Task: estimate the rev-vdW-DF2 result for AlH(N(CH<sub>3</sub>)<sub>2</sub>) adsorbed on Al-terminated Al<sub>3</sub>Ta(110).
Answer: d(Al_ads–Ta_surf), shortest 2.70 Å, shortest bond from adsorbate Al to surface Al 2.80 Å, d(N_ads–Al_surf), shortest 2.01 Å, Al–N bond distance in the adsorbate 1.98 Å, C–N bond distance in the adsorbate 1.48 Å and Al–H bond distance in the adsorbate 1.61 Å

Q: What does DFT-r2SCAN give for a Ga atom (bonded to 5 O; to 6 O without the defect; 2.22 Å from the defect) at an O vacancy holding one H (charge +1; as H on metal; the missing O was bonded to 4 Ga; nearest metals Ga at 1.8 Å, Ga at 2.1 Å, Ga at 2.2 Å, Ga at 2.3 Å and Ga at 3.4 Å) in glassy Ga<sub>2</sub>O<sub>3</sub> (remark: such values missed their lab check; a learned potential made the glass)?
A: The quadrupole interaction constant C_Q of the ⁷¹Ga nucleus is -17.6 MHz and the EFG asymmetry parameter η is 0.31.

Task: estimate the r²SCAN+rVV10 result for a 3-layer stack of H-MoTe2 in AbA BcB CaC stacking (registry given bottom first, anions in caps, applied E<sub>z</sub> = D/ε0 with z pointing up, frozen ions) (remark: not checked against measurements).
Answer: out-of-plane electronic sheet polarizability divided by ε_0 (slope of the potential step as a function of field) 18.88 Å

Q: What does HSE06-D3(BJ)//r²SCAN+rVV10 give for the reaction MoOCl4 → MoOCl3* + Cl* on a-Al<sub>2</sub>O<sub>3</sub> with 7.2 F/nm² (A = 1.11 nm² per cell) (remark: r2SCAN+rVV10 missed its lab check on barriers; one patch of a glass that a learned potential made; the slab has a lower form)?
A: The transition-state energy relative to the separated reactants is -0.94 eV.

Q: What does ωB97M-V/SMD//B3LYP-D4 give for the aqueous-phase hydrolysis of the Ge-O linkage by water in the Ge(OGeH<sub>3</sub>)(OH)<sub>2</sub>-OGeH<sub>3</sub> cluster representing GeO<sub>2</sub> (associative route in pure H₂O, 3 explicit waters in addition to the reactants) (remark: this method missed its lab check)?
A: The electronic energy of adduct INT3 minus the sum of the electronic energies of the isolated reactants is -26.0 kJ/mol, the ΔE<sub>el</sub>(separated reactants → TS4, Ge–O scission) is -22.8 kJ/mol and the electronic energy of the post-reactive complex measured from the reactants at infinite separation is -34.6 kJ/mol.

Q: What does DFT-r2SCAN give for an In atom (bonded to 6 O at 2.12 to 2.25 Å) in amorphous In-Ga-Zn-O (In:Ga:Zn = 4:1:1) (defect-free, melt-quenched sample 4) (remark: such values missed their lab check, which had only other elements; a learned potential made the glass)?
A: The C_Q(¹¹⁵In) is 108 MHz and the EFG asymmetry parameter η is 0.51.

Q: What does r²SCAN+rVV10 give for monoclinic (P21/c) Hf0.5Zr0.5O2 with Ba on 6.25% of the cation sites and compensating vacancies on 3.12% of the O sites (clamped to the polar phase's (111) plane at +2% biaxial strain, in its own lowest orientation, one quasi-random Hf15Zr15Ba2O62 cell)?
A: The Bader charge of Ba (average) is 1.53 e, the Bader charge of Hf (average) is 2.71 e, the Bader charge of Zr (average) is 2.67 e and the Bader charge of O (average) is -1.35 e.

Q: What does DFT-r2SCAN give for a Sr vacancy adjacent to H in an interstitial position (V<sub>Sr</sub>–H<sub>i</sub>) in tetragonal TiSrO<sub>3</sub> in No. 140 (q = -1)?
A: The Q_Sr (Bader, single atom at r = 3.5 Å from the defect centre) is 1.62 e, the Q_O (Bader, single atom at r = 3.6 Å from the defect centre) is -1.27 e, the Q_Sr (Bader, single atom at r = 4.4 Å from the defect centre) is 1.63 e, the mean Bader charge on 2 O atoms at 4.5 Å from the defect centre is -1.28 e, the mean Bader charge on 3 O atoms at 4.7 Å from the defect centre is -1.31 e and the Q_O (Bader, single atom at r = 4.9 Å from the defect centre) is -1.31 e.